Simulation summary

PBEsol (partly with r²SCAN force constants) + T-matrix and Boltzmann transport run on cubic aluminum arsenide, O interstitial, q = -2, defect density 1×10²⁰ cm⁻³, without phonon-carrier scattering (remark: the same calculation in r2SCAN missed its lab check on dopants that give free carriers; the defect's scattering is probably a little low) finished: mean phonon-defect scattering rate (0.5 THz) = 0.052 ns⁻¹, mean phonon-defect scattering rate (1 THz) = 0.96 ns⁻¹, mean phonon-defect scattering rate (1.5 THz) = 5.7 ns⁻¹, mean phonon-defect scattering rate (2 THz) = 37 ns⁻¹, mean phonon-defect scattering rate (3 THz) = 120 ns⁻¹, mean phonon-defect scattering rate (4 THz) = 150 ns⁻¹
PBEsol (partly with r²SCAN force constants) + T-matrix and Boltzmann transport run on wurtzite aluminum nitride, B interstitial, q = +1, defect density 1×10²⁰ cm⁻³, without phonon-carrier scattering (remark: the same calculation in r2SCAN missed its lab check on dopants that give free carriers; the defect's scattering is probably a little low) finished: mean phonon-defect scattering rate (2 THz) = 0.80 ns⁻¹, mean phonon-defect scattering rate (3 THz) = 5.9 ns⁻¹, mean phonon-defect scattering rate (4 THz) = 40 ns⁻¹, mean phonon-defect scattering rate (6 THz) = 220 ns⁻¹, mean phonon-defect scattering rate (8 THz) = 130 ns⁻¹, mean phonon-defect scattering rate (12 THz) = 130 ns⁻¹